Q: What does HSE06 hybrid DFT give for Vac(In)× in Y₆In₂NO (#225) (40-atom simulation cell)?
A: The average DOS within approximately ±0.4 eV of the Fermi level is 0.491 states/eV per atom.

Task: estimate the PBEsol+DMFT result for a neutral Co vacancy (next to 6 Co, 2 Mo, 1 Ni and 3 Ta) in Ta2MoCo8Ni (P3m1) (36-atom cell).
Answer: largest persistent d-electron local moment in the paramagnet 0.775 Bohr magnetons and instantaneous d-shell moment (maximum over sites) 1.800 Bohr magnetons

Q: What does HSE06 hybrid DFT give for the (010) surface of SrCaZnP2 (Cmc21) (8.0 Å film)?
A: The E_vac − E_VBM is 2.73 eV.

Task: estimate the r2SCAN+rVV10 result for Liᵢ× in Sr₃FeN₃ (#176) (28-atom simulation cell).
Answer: average DOS within approximately ±0.4 eV of the Fermi level 0.209 states/eV per atom, total spin moment per cell 0.003 Bohr magnetons and maximum local spin moment 2.230 Bohr magnetons

Q: What does HISS give for ScRuPtSn(100) (#119) (4.3 Å thick) (remark: doubtful: it includes the strain energy of another functional's geometry)?
A: The surface energy γ is 1.68 J m-2.

Task: estimate the v2-sregTM result for a 2D sheet of Hf₂Zr₃Se₇Te₃ (#8) (N = 2 layers).
Answer: E_vac − E_VBM 5.08 eV

Q: What does DFT (PBEsol) give for TmCrO4 (I41/amd)?
A: The maximum local spin moment is 1.522 Bohr magnetons.

Q: What does MS0 give for SrPbSe₂(11-20) (#166) (4.4 Å thick) (remark: doubtful: it includes the strain energy of another functional's geometry)?
A: The surface energy γ is 0.37 J m-2.

Task: estimate the PET-MAD-S 1.6 (machine-learned potential) result for Be(Al) (next to 4 As) in Al₃As₂Sb (#31) (1-in-12 replacement).
Answer: substitution energy 1.00 eV

Q: What does HSE06 hybrid DFT give for Zr(Hf) in HfRu₃C (#221) (1-in-8 replacement) (remark: doubtful: it includes the strain energy of another functional's geometry)?
A: The substitution energy is 0.14 eV.

Task: estimate the r2SCAN meta-GGA result for MgCd3Zn2S6 (Cm).
Answer: volume 22.9 Å^3/atom

Task: estimate the HSE06 hybrid DFT result for ScRh₂Sn (#123).
Answer: bulk modulus B0 171 GPa

Task: estimate the MS1 result for a (100) film of HfTi2Al2 (about 7 Å thick (on the ordered crystal's own axes), with Mg for the outermost Al) (remark: doubtful).
Answer: magnetic moment per atom 0.32 μB/atom

Task: estimate the DFT (PBEsol) result for Cu(As)× in CuAsO₄ (#82) (24-atom simulation cell).
Answer: total spin moment per cell 4 Bohr magnetons and maximum local spin moment 0.832 Bohr magnetons

Q: What does DFT-LDA give for Hᵢ× in Sc₄AuSe₃ (#13) (32-atom simulation cell)?
A: The average DOS within approximately ±0.4 eV of the Fermi level is 0.549 states/eV per atom.

Q: What does r2SCAN meta-GGA give for TiVCrMn(110) (#216) (6.2 Å thick) (remark: doubtful)?
A: The calculated band-gap energy is 0.00 eV.

Q: What does SOGGA give for the (100) surface of In2AlSb3 (Pmmn) (10.0 Å film)?
A: The surface energy γ is 0.47 J m-2.

Q: What does PET-MAD-S 1.6 (machine-learned potential) give for Vac(Zn)× (site 2 of 2) in HgZn₂S₃ (#146) (24-atom cell, chemical potentials of the pure elements)?
A: The formation energy is 4.17 eV.

Task: estimate the r2SCAN meta-GGA result for Vac(Zn)× in CdZn₂S₃ (#44) (30-atom cell, chemical potentials of the pure elements).
Answer: formation energy 4.69 eV

Task: estimate the HSE06 hybrid DFT result for Mo(Ti) (site 2 of 2) in Ti₃GaO (#63) (1-in-18 replacement).
Answer: substitution energy 1.44 eV

Q: What does BEEF-vdW give for Mg₃RhCu₂(10-10) (#164) (11.4 Å thick) (remark: doubtful: it includes the strain energy of another functional's geometry)?
A: The surface energy γ is 1.22 J m-2.

Q: What does SevenNet-0 (machine-learned potential) give for YSeF(101) (#129) (10.1 Å thick)?
A: The surface energy γ is 0.69 J m-2.

Q: What does MACE-MPA-0 (machine-learned potential) give for Y₂C (#227)?
A: The ΔEf is -0.34 eV atom⁻¹.

Q: What does r2SCAN+rVV10 give for Ge₂TeSe₆ (#12)?
A: The ΔEf is -0.10 eV atom⁻¹.